First-principles data

RPBE//r²SCAN+rVV10 run on CaF2(111) surface, ligand transfer F* + Sn(acac)2 → acac* + SnF(acac), which hands acac to a top Ca atom (originally bonded to 7 F), in-plane supercell area: 1.52 nm2 (remark: not checked against measurements) finished: adsorption energy E_ads prior to reaction, with negative values for exothermic adsorption = 0.69 eV, reaction energy at infinite separation of both reactants and products = 0.47 eV, reaction energy with products still adsorbed, relative to the separated reactants = 0.67 eV, product desorption energy = -0.20 eV
B3LYP-D4/C-PCM with no outer waters run on [Hf(C4H4O4)(OH)2(H2O)2] dissolved in water, octahedral, singlet, ligand bound by 2 carboxyl O; ligand, in any protonation state: succinate finished: shortest Hf–O(carboxyl) bond length = 2.087 Å, maximum bond length d(Hf–O) to the ligand's carboxyl oxygen = 2.103 Å, Hf–O distance to the hydroxido ligand = 1.985 Å, shortest Hf–Ow bond distance = 2.271 Å, longest Hf–O(aqua) distance = 2.329 Å
r2SCAN run on missing O atom with N added, near the boundary of amorphous HfO2 on amorphous SiO2 (model 2), within non-crystalline HfO2, 1.0 Å from interface no. 1 (remark: one site in one model; shallow levels aren't counted; includes a wider rearrangement of the stack; a more oxidized form may be more stable) finished: most stable defect charge state with the Fermi energy at the amorphous HfO2 valence-band edge = 5 e, thermodynamically stable charge state for EF at the a-HfO2 CBM = -1 e
PBEsol run on Cu_Ni at the CSL interface between NiAl(110) and wurtzite AlN(000-1) with N termination of the AlN, areal solute density 1/0.93 nm⁻², commensurate 8:11 surface cells, θ = 12.4°, ε(AlN) = 3.7%, -2.7% (remark: the same calculation in r2SCAN missed its lab check; an idealized interface, with no sites tried inside the AlN; the conductor would break within itself first; includes a transfer of charge that parted faces wouldn't have) finished: change in ideal work of separation per segregant atom, Rice-Wang thermodynamic model, segregant on the AlN fracture surface (negative if embrittling) = -0.17 eV
rev-vdW-DF2 run on Co(tmeda)Cl2 adsorbed on Si-terminated CoSi2(111) precovered with 6.1 I per nm², 1.49 nm² cell, tmeda: tetramethylethylenediamine (remark: this method missed its lab check on clean surfaces; an adsorbed state may be short-lived) finished: ΔE_ads (negative for stable adsorption) = -0.37 eV
r²SCAN on HSE06 geometries run on GaN, molybdenum interstitial, charge +3, spin 3/2, about Cs symmetry, nucleus: Ga with 4 N at 1.94 to 1.96 Å, 3.89 Å from the atom with the most spin (remark: the isotropic part lacks core polarization; in a test radical the isotropic part was over 25% off the all-electron value) finished: Fermi contact term for ⁶⁹Ga = 16.5 MHz, axial hyperfine coupling constant b of ⁶⁹Ga (with A∥ = a + 2b) = 1.62 MHz
rev-vdW-DF2 run on reaction Sc(Me-amd)Cp2* → Sc(Me-amd)(Cp)* + (Cp)* on Sc/Si-terminated ScSi(010) (axes c < a < b), Me-amd: N,N'-dimethylacetamidinate (remark: this method puts whole depositions too far uphill; an adsorbate's ring lies on the surface, and has nearly left its metal) finished: reaction energy relative to isolated adsorbed species, without coadsorbate interactions = -0.71 eV
r²SCAN+rVV10 run on NH2/NH-terminated β-Si3N4(10-10) (4.5 NH2 nm⁻², 4.5 NH nm⁻²), band of the Si-C stretch of CH3 bonded to Si (mixed with the rock of CH3 bonded to Si; 3 modes per cell) at the reacting site after the step N-H* + SiMe3(NMe2) → N-SiMe3* + HNMe2, slab model with a cell area of 1.3 nm² (remark: such values missed their lab check in r2SCAN+rVV10; the product may have lower forms) finished: lowest harmonic frequency in the band = 667 cm-1, harmonic vibrational frequency of the band's highest mode = 692 cm-1